First-principles data

Calculations on the gas-phase dissociative ionization e⁻ + Si(OEt) → Si + OEt⁺ (rearranged) + 2 e⁻ with r2SCAN-D4//ωB97X-D3(BJ) (remark: not checked against measurements) yield a thermochemical threshold energy at 0 K of 10.80 eV.
With CCSD(T)//PBE0-D3(BJ), we obtain for the gas-phase reaction Sr(OEt)2 → Sr(OH)(OEt) + C2H4 (remark: not checked against measurements) a reaction enthalpy at 298 K of 52.0 kJ/mol.
With transition-state theory on rev-vdW-DF2//r2SCAN+rVV10, we obtain for the reaction O-H* + TiCl4 → O-TiCl3* + HCl on methyl-terminated amorphous SiO2 with residual OH (2.8 Si-CH3 and 1.4 OH per nm²), a model of SiOCH (1.45 nm² supercell, gas pressure 10 Pa) (remark: this method missed its lab check on sticking probabilities; one patch of a glass that a learned potential made; the slab may have a lower form) a Arrhenius activation energy of the reaction from the adsorbed state (250 °C) of 0.36 eV, a log10 of the rate constant of the reaction from the adsorbed state in s⁻¹ (250 °C) of 9.2, a log10 of the reverse rate constant in s⁻¹ (250 °C) of 6.6 and a log10 of the reaction probability per collision (250 °C) of -4.5.
Calculations on gaseous SnCl4 (name: tin tetrachloride) with binary-encounter-Bethe (BEB) theory on Hartree-Fock orbitals with an ωB97M-V threshold yield a peak total electron-impact ionization cross section of 15.0 Å².
With RPBE, we obtain for Mg_Al in CsCl-type RuAl (remark: not checked against measurements) an isotropic principal value of the elastic dipole (positive if it expands the crystal) of 4.1 eV.
With HSE06 on r2SCAN geometries, we obtain for an H atom (of a hydroxyl; nearest O at 1.001 and 1.62 Å; its O has Ga at 1.93 Å (which has 5 O), In at 2.19 Å (6 O)) at interstitial H (charge -1; as a hydroxyl; nearest metals Ga at 2.3 Å, In at 2.5 Å, In at 2.7 Å, In at 2.9 Å and Zn at 3.2 Å) in a-In–Ga–Zn–O with cation ratio In:Ga:Zn = 2:2:1 (remark: such values missed their lab check, which had only other elements; a learned potential made the glass; metals trap two of the electrons, and in HSE06 such forms are almost never as stable as charge +1) a quadrupole coupling C_Q of ²H of 0.186 MHz and a field-gradient asymmetry η of 0.11.
With rev-vdW-DF2//r2SCAN+rVV10, we obtain for the reaction N-H* + Ru(EtCp)(dmpd) → N-Ru(dmpd)* + EtCpH (Ru(EtCp)(dmpd) = (2,4-dimethylpentadienyl)(ethylcyclopentadienyl)ruthenium) at a full inhibitor layer of acetylacetone (enol) (bound by Hacac + NH2* → C5H7O2* + NH3; 3.4 per nm²) on amorphous Si3N4 with 4.3 NH2 and 4.3 NH per nm² (1.16 nm² cell) (remark: not checked against measurements; from a constrained structure, not a true saddle; its edge-sharing tetrahedra may be unusually reactive; one patch of a glass that a learned potential made; the slab has a lower form) a transition-state energy (relative to the separated reactants) of 8.77 eV, an activation barrier (from the adsorbed state) of 9.43 eV and a shift of the transition-state energy by the inhibitor (inhibited less uninhibited surface, each at its best site) of 7.60 eV.
With transition-state theory on rev-vdW-DF2//r2SCAN+rVV10, we obtain for 3-hexyne adsorbed on bare Co(0001) (0.84 nm² cell) (remark: this method missed its lab check on desorption) a Arrhenius activation energy of molecular desorption (250 °C) of 2.87 eV, a log10 of the rate constant of molecular desorption in s⁻¹ (150 °C) of -15.4, a log10 of the rate constant of molecular desorption in s⁻¹ (250 °C) of -8.9, a log10 of the rate constant of molecular desorption in s⁻¹ (350 °C) of -4.4 and a log10 of the rate constant of molecular desorption in s⁻¹ (450 °C) of -1.3.